Calculated properties

With r2SCAN+rVV10, we obtain for the reaction Cl* + H* → HCl(g) (recombinative desorption) at the two atoms of one dimer (Ge-Cl and Ge-H) on otherwise H-saturated Si(001)(2×1) (cell cross-section 2.36 nm² parallel to the surface) a zero-point vibrational energy (ZPVE) correction to the reaction energy for forming the separated products of -0.06 eV.
Calculations on the etch step (*Ge)2(*GeH)SiH + F2(g) → (*Ge)2SiHF + *GeHF (F2 breaking the Si-Ge dimer bond; Ge in place of three of the site's Si neighbours) on mono-H-terminated Si(100)-(2×1) (one H bonded to each dimer atom) (simulation cell with a 1.18 nm² cross-section parallel to the surface) with r2SCAN+rVV10 yield a reaction ZPE change, ΔZPE_rxn (product minus separated reactants) of 0.08 eV.
Calculations on the reaction O-H* + O-AlCl2* → (O)2AlCl* + HCl (later ligand exchange; following O-H* + AlCl3 → O-AlCl2* + HCl; the grafted Al is bonded to one O and one OH of the surface) on amorphous SiO2 with 4.1 OH/nm² (cell cross-section 1.45 nm² parallel to the surface) with r2SCAN+rVV10 (remark: one patch of a glass that a learned potential made; other bonds change too) yield a zero-point vibrational energy (ZPVE) correction to the reaction energy for forming the separated products of -0.15 eV.